Task: estimate the r²SCAN ΔSCF on r²SCAN+rVV10 geometries result for a C atom (in a molecule with no bond to the surface; bonded to O and 2 C; one of 2 alike) of intact adsorbed acetylacetone (enol) on amorphous SiO₂ with 4.1 OH groups/nm² (coverage 0.69 × 10¹⁴ cm⁻²) (remark: not checked against measurements; one small patch, and a learned potential made the glass; the surface is metastable, as it has a lower form).
Answer: C 1s XPS chemical shift vs. C bonded to O and 2 C in gaseous acetylacetone, C–O 1.25 Å, C–C 1.43–1.50 Å 0.08 eV, initial-state part of the C 1s shift (relative to C bonded to O and 2 C in gaseous Hacac, C-O 1.25 Å, C-C 1.43 to 1.50 Å) 0.82 eV and final-state (screening) part of the C 1s shift (relative to C bonded to O and 2 C in gaseous Hacac, C-O 1.25 Å, C-C 1.43 to 1.50 Å) -0.74 eV